Computed values

Calculations on Be7Os2LiSi2 [P3m1, no. 156] with PBEsol yield a heat of formation of -0.3 eV atom⁻¹. Calculations on RbHTe [P4/nmm] with r²SCAN+rVV10 yield a heat of formation of -0.6 eV atom⁻¹. With r²SCAN, we obtain for BiPb [Amm2, no. 38] a heat of formation of 0.1 eV atom⁻¹. Calculations on HgTl4I2Br4 [P4/mnc, no. 128] with r²SCAN+rVV10 yield a heat of formation of -0.8 eV atom⁻¹. Calculations on Te3I4Br4 [C2/m, no. 12] with optB86b-vdW yield a heat of formation of -0.2 eV atom⁻¹. With r²SCAN+rVV10, we obtain for Rb3TlCl4 [P4/mmm] a heat of formation of -2.0 eV atom⁻¹. Calculations on PdTeS [Cc, no. 9] with r²SCAN+rVV10 yield a heat of formation of -0.3 eV atom⁻¹. With r²SCAN, we obtain for α-lithium oxide a heat of formation of -2.0 eV atom⁻¹. As measured, it has a formation enthalpy of -143.1 kcal/mol (298.15 K). Calculations on ZnInAlO4 [R3m] with r²SCAN yield a heat of formation of -2.3 eV atom⁻¹. With r²SCAN+rVV10, we obtain for InHgCl4 [P-1, no. 2] a heat of formation of -1.2 eV atom⁻¹. Calculations on RhCoMgO4 [Imma, no. 74] with r²SCAN yield a heat of formation of -1.7 eV atom⁻¹. Calculations on Pt2SeBr2 [I-4m2] with r²SCAN yield a heat of formation of -0.4 eV atom⁻¹. With r²SCAN, we obtain for BaZnGeSe4 [I222] a heat of formation of -1.1 eV atom⁻¹. Calculations on BeN2O6 [I-42d, no. 122] with optB86b-vdW yield a heat of formation of -0.9 eV atom⁻¹. Calculations on Cd2Pd2Ba [I4/mmm, no. 139] with r²SCAN yield a heat of formation of -0.5 eV atom⁻¹. With r²SCAN, we obtain for Ti2B2O [R-3m] a heat of formation of -1.7 eV atom⁻¹. With r²SCAN, we obtain for Sn2Ga2Sr [I4/mmm, no. 139] a heat of formation of -0.3 eV atom⁻¹. With r²SCAN, we obtain for SnZr2O5 [P21/c, no. 14] a heat of formation of -3.1 eV atom⁻¹. Calculations on Cu2Ag2RbSe2S [Cmcm, no. 63] with PBE yield a heat of formation of -0.3 eV atom⁻¹. With r²SCAN, we obtain for LiCaGaF6 [P-31c] a heat of formation of -3.4 eV atom⁻¹. Calculations on Zn2Ru2Th [I4/mmm, no. 139] with r²SCAN yield a heat of formation of -0.2 eV atom⁻¹. With r²SCAN, we obtain for chalcopyrite copper indium telluride a heat of formation of -0.4 eV atom⁻¹. Experimentally, it has a formation enthalpy of -107.1 kJ/mol. Calculations on La4PSe3 [I4/mmm, no. 139] with r²SCAN+rVV10 yield a heat of formation of -2.2 eV atom⁻¹. Calculations on RbLuHfO4 [P2/m] with r²SCAN yield a heat of formation of -3.3 eV atom⁻¹. With r²SCAN, we obtain for Mo5B4C [P-4m2] a heat of formation of -0.4 eV atom⁻¹. With r²SCAN+D4, we obtain for HCl [R-3c] a heat of formation of -0.6 eV atom⁻¹. With r²SCAN, we obtain for BiPb3K3O6 [R3, no. 146] a heat of formation of -1.3 eV atom⁻¹. With PBEsol, we obtain for Zr2Hf [P6/mmm, no. 191] a heat of formation of 0.0 eV atom⁻¹. Calculations on CoLi2Ge [F-43m, no. 216] (treated as non-magnetic) with r²SCAN yield a heat of formation of -0.1 eV atom⁻¹. Calculations on platinum monoboride [P63/mmc, no. 194] with PBEsol yield a heat of formation of 0.0 eV atom⁻¹. Calculations on ordered Zr0.5Ti0.5S2 [P2/m, no. 10] with r²SCAN+rVV10 yield a heat of formation of -1.6 eV atom⁻¹. Calculations on AuAg3I4 [P-42m, no. 111] with r²SCAN+D4 yield a heat of formation of -0.2 eV atom⁻¹.